compound  space group  case  theory  remark  result  experiment
V₅Mo  P3̄m1  Nb-on-vanadium substitution (Nb_V) (site 1 of 3), 1 out of 30  HSEsol  doubtful: it relaxed to a cell whose proportions differ from the given one's by over 8%  density of states N(E) averaged over approximately EF ± 0.4 eV 0.881 states/eV per atom  -
CaPdO₃  Cmcm  -  PBEsol+DMFT  -  theoretical VBM–CBM gap 1.85 eV  -
(112̄0) ZnSe surface  R3m  film thickness 6.0 Å  LDA  -  theoretical VBM–CBM gap 2.07 eV  bulk ZnSe (zincblende, F-43m): band gap = 2.7 eV (298 K)
(101̄0) Ba₂Pd₆CuP surface  R3̄m  film thickness 7.8 Å  HISS  -  theoretical VBM–CBM gap 0.00 eV  -
La5AuSn2  Pbam  (010) surface, 12.8 Å film  PBEsol  -  density of states N(E) averaged over approximately EF ± 0.2 eV 0.888 states/eV per atom  -
Ta₂TiW₃Mo₁₀  Pmmm  -  PBEsol  -  atomic volume 15.6 Å³/atom  -
(100) YPdAuAg surface  I4̄m2  film thickness 4.2 Å  PBEsol  -  work function Φ 4.06 eV  -
Nb₅SnGe₂  Fmmm  neutral Sn interstitial (Snᵢ), 32 atoms per supercell, pure elements as reference  PET-OMAD-S (machine-learned potential)  -  defect formation enthalpy ΔHf 4.48 eV  -